DFT results

wurtzite aluminium nitride, Li-for-Al substitution next to a B-for-Al substitution; r²SCAN; lowest energy found relative to the nearest pair (charge -2, 4.37 Å apart): 0.16 eV
4H-SiC [P63mc], B on C's site next to Ge on Si's site; r²SCAN; lowest energy found relative to the nearest pair (charge -1, 3.61 Å apart): 0.15 eV
ZB gallium monoarsenide, Te-for-As substitution next to an In-for-Ga substitution; r²SCAN; lowest energy found relative to the nearest pair (charge +1, 4.7 Å apart): -0.01 eV
hexagonal gallium mononitride, F-for-N substitution next to a Be-for-Ga substitution; r²SCAN; lowest energy found relative to the nearest pair (charge +1, 3.23 Å apart): 0.86 eV; lowest energy found relative to the nearest pair (charge +1, 3.73 Å apart): 0.95 eV; lowest energy found relative to the nearest pair (charge +1, 3.74 Å apart): 0.94 eV; lowest energy found relative to the nearest pair (charge +1, 4.54 Å apart): 0.97 eV